Q: What does r2SCAN on HSE06 geometries give for Mn on Si's site in diamond cubic Si (Fd-3m) (charge -1, spin 2, about Cs symmetry, nucleus: Si with 4 Si at 2.33 to 2.36 Å, 3.87 Å from the atom with the most spin, mean of 2 alike) (remark: may be spin-contaminated)?
A: The net spin on the atom (in its Voronoi cell) is 0.014 electrons.